formula & case & functional & remark & result \\
\hline
Ni-substituted Al$_3$Ti(110) (Al-terminated, one Al → Ni, site depth 4.0 Å) & nickel relaxes away from the ideal site & r²SCAN+rVV10 on rescaled rev-vdW-DF2 geometries & the same calculation in rev-vdW-DF2 missed its lab check on pure metals & substitutional defect formation energy E$_f$ (μ_Ni from ferromagnetic bulk Ni, μ_Al from bulk Al) 1.08 eV \\
Zn in place of one Si atom 1.4 Å below the Si-terminated NiSi2(111) surface & - & rev-vdW-DF2 & this method missed its lab check on pure metals & substitution energy of Zn for Si relative to bulk Zn and bulk Si 0.13 eV; E$_{segr}$ from a like site at 4.6 Å depth to this site (negative if exothermic) 0.43 eV \\